At the r²SCAN level, monoclinic La2NiGaO6 [C2/m] shows a theoretical energy separation between the highest filled and lowest empty states of 0.153 eV. According to GGA-PBEsol, monoclinic Fe7Ga3 [C2/m] (remark: without LO-TO splitting) has a highest optical phonon frequency at Γ of 295 cm^-1. At the r²SCAN level, a neutral Te-site vacancy (VTe) (site 1 of 4) in trigonal MgZn3S2Te2 [P3m1] (cell size N_atoms = 48) shows a mean outward relaxation of the nearest neighbours around the defect of -0.457 Å and a maximum atomic displacement in the host lattice of 0.617 Å. At the r²SCAN level, a neutral V vacancy in Nb4VN5 [P-6m2] (40-atom cell) shows a mean outward relaxation of the nearest neighbours around the defect of 0.116 Å and a maximum atomic displacement in the host lattice of 0.150 Å. According to HSE, orthorhombic Ca2GaAl [Cmcm] has a density of states N(E) averaged over approximately EF ± 0.4 eV of 0.460 states/eV per atom. At the GGA-PBEsol level, a (11-20)-oriented surface of rhombohedral PtAuAg2 [R-3m] (5.6 Å thick film) (remark: doubtful) shows a density of states N(E) averaged over approximately EF ± 0.2 eV of 0.531 states/eV per atom. At the GGA-PBEsol level, Cr on the Ga site (CrGa) in delafossite AgGaO2 [R-3m] (x_Cr = 25%) shows a theoretical largest eigenvalue gap in the neighborhood of the Fermi level of 0.376 eV and a theoretical energy separation between the highest filled and lowest empty states of 0.376 eV. Experimentally, undoped AgGaO2 (α, delafossite, R-3m) has a band gap of 2.38 eV. At the GGA-PBEsol level, rhombohedral BaRh2Sb [R-3m] shows an incompressibility of 69 GPa. According to MS-B86bl, As on the Si site (AsSi) (site 1 of 2) in monoclinic Mo4Co4GeSi3 [C2] (on 1 of 9 sublattice sites) (remark: doubtful: it includes the strain energy of another functional's geometry) has a substitution energy of 1.87 eV. According to GGA-PBEsol, a slab cut parallel to the (110) plane of MnNi2Al3 (≈8 Å thick, Al → Ga substitution at the outermost Al sites) has a density of states N(E) averaged over approximately EF ± 0.2 eV of 0.484 states/eV per atom, a spin polarization P close to the Fermi level of -4.04 % and a largest local spin magnetic moment μ_spin of 3.096 μ_B. According to r²SCAN+SOC, the (11-20) surface of MgZrO3 [R-3] (10.7 Å film) has a theoretical band gap of 4.03 eV. At the BLYP level, a (001)-oriented surface of monoclinic W2Pt4Ni3 [C2/m] (15.1 Å thick film) shows a density of states N(E) averaged over approximately EF ± 0.2 eV of 0.616 states/eV per atom. At the HSE level, the (100) surface of Cu2Ge3O8 [C2/m] (4.8 Å film) (remark: not the ground state) shows a theoretical band gap of 2.75 eV. At the HSE level, monoclinic Gd2SCl4 [C2/c] shows a theoretical largest eigenvalue gap in the neighborhood of the Fermi level of 4.456 eV, a theoretical energy separation between the highest filled and lowest empty states of 4.456 eV and a largest local spin magnetic moment μ_spin of 7.008 μ_B. According to GGA-PBEsol, a slab cut parallel to the (110) plane of ZrAuGa (≈13 Å thick, Ga → In substitution at the outermost Ga sites) has an E_vac − EF of 4.15 eV. At the r²SCAN level, the (10-10) surface of Ti3MoAl2 [P-3m1] (15.4 Å film) shows a mean nearest-neighbor separation of 2.676 Å, a slab thickness between the outermost nuclei of 14.11 Å and a closest atom–atom distance of 2.624 Å. At the TM level, a (010)-oriented surface of monoclinic Cu2HgGeS3Se [Cm] (11.7 Å thick film) shows a CBM depth below vacuum of 4.78 eV. At the AM05 level, a neutral native Au interstitial (Au_i) in tetragonal Sr2AuSb [P4/mmm] (cell size N_atoms = 32) shows a density of states N(E) averaged over approximately EF ± 0.4 eV of 0.321 states/eV per atom. According to LDA, a neutral Li-site vacancy (VLi) (site 2 of 5) in monoclinic Li8TeSe3O16 [P2] (cell size N_atoms = 28) has a total spin magnetic moment of the cell of 1 μ_B and a largest local spin magnetic moment μ_spin of 0.343 μ_B. At the MACE-MPA-0 (machine-learned potential) level, Se on the S site (SeS) (site 2 of 6) in triclinic AgP2BiS6 [P-1] (on 1 of 24 sublattice sites) shows a substitution energy of 0.18 eV. According to MACE-MPA-0 (machine-learned potential), monoclinic K2PbSn2Se4 [C2/m] has a V/N of 32.6 Å³/atom. At the MACE-MPA-0 (machine-learned potential) level, HfZr3Ti4Mn4Ru4 [P-43m] shows an arithmetic mean of the Voigt and Reuss shear moduli of 73.58 GPa, a polycrystalline Young's modulus (Hill) of 192.4 GPa, a largest normal-mode wavenumber at the simulation cell's Brillouin-zone center of 267.1 cm^-1, an energy relative to the composition-weighted average of ZrTiMnRu and HfTiMnRu in their F-43m forms of 0.019 meV/atom, a Hill-averaged Poisson ratio of 0.308 and a longitudinal wave velocity of the polycrystalline aggregate of 5.605 km s⁻¹. At the LDA level, a neutral Se-on-Pb antisite in Li2PbGeS3Se [Cm] (32-atom cell) shows a theoretical largest eigenvalue gap in the neighborhood of the Fermi level of 1.363 eV and a theoretical energy separation between the highest filled and lowest empty states of 1.363 eV. At the r²SCAN level, a (001)-oriented surface of monoclinic Sr3Si2As4 [C2/c] (12.4 Å thick film) shows a mean nearest-neighbor separation of 2.596 Å, a slab thickness between the outermost nuclei of 9.666 Å and a closest atom–atom distance of 2.264 Å.